hybrid DFT (HSE06) gives a Te substitutional on O in monoclinic hafnium oxide (#14) (charge +1, spin 1/2, on the O site with 3 Hf at a mean 2.08 Å, about C1 symmetry, nucleus: Hf with 6 O at 2.02 to 2.29 Å and 1 Te at 2.68 Å, 2.68 Å from the atom with the most spin) (remark: this charge is never the stable one; the isotropic part lacks core polarization) an isotropic hyperfine coupling constant of ¹⁷⁷Hf of 95.4 MHz and a ¹⁷⁷Hf dipolar HFC A$_{dip}$ (A∥ = A$_{iso}$ + 2A_dip) of 12.0 MHz.